DFT results

When RuRh3Pt12 (P4/mmm) is calculated with DFT (r2SCAN), the sizes of spin moments (with spin-orbit coupling, Ru) is 1.51 μB.

When Al4Ti2C5 (R-3m, #166) is calculated with hybrid DFT (HSE06), the calculated band gap is 0.0 eV.

We ran r2SCAN+rVV10 on SrLaPd2Sb2 (P63/mmc) and found that its plasma frequency is 3.37 eV, its rms Fermi velocity is 6.45 ×10⁵ m/s, its resistivity times mean free path is 29.2 ×10⁻¹⁶ Ω m², its lowest plasma frequency is 0.66 eV, its highest plasma frequency is 4.10 eV and its resistivity times mean free path along best axis is 19.7 ×10⁻¹⁶ Ω m².

When Li6MgPb2 (P-3m1) is calculated with DFT (r2SCAN), the permittivity at 633 nm (ε1) is 9.5 and the permittivity at 633 nm (ε2) is 19.